[B3LYP-D4/C-PCM with no outer waters] aqueous [AsO2(C6H4O2)]³⁻, trigonal pyramidal, singlet, ligand bound by 1 phenolic O; ligand, in any protonation state: catecholate: As–O(phenolic) bond length = 2.021 angstrom, bond distance between arsenic and the oxo oxygen = 1.734 angstrom